First-principles data

Q: What does transition-state theory on rev-vdW-DF2//r2SCAN+rVV10 (no better than guessing on published processes) give for the initial uptake of bis(cyclopentadienyl)ruthenium with no inhibitor on bare ruthenium (0001) vs. F- and NH-terminated amorphous Si₃N₄ (4.3 F and 4.3 NH per nm²) (p_precursor = 10 Pa) (remark: this method missed its lab check on sticking probabilities; first steps on ideal surfaces, not a film's selectivity; one patch of a glass that a learned potential made; the slab has a lower form; this approach missed its lab check on selectivity; uptake on Ru(0001) may be too high; uptake on fluorinated Si3N4 may be too high)?
A: The log10 relative uptake rate of Ru(0001) with respect to the fluorinated surface of Si₃N₄ at 250 °C is 22.2 and the log10 relative uptake rate of Ru(0001) with respect to the fluorinated surface of Si₃N₄ at 350 °C is 18.6.